Calculated properties

PBE+D3(BJ) predicts that a neutral hydrogen interstitial in alpha-SnO (calculated in a cell of 32 atoms) has a largest shift of a host atom of 0.510 Å.
rev-vdW-DF2 predicts that a nanosheet of InGa₅Te₆ in Cm (1-layer-thick film) has a cleavage energy of 0.27 J/m2.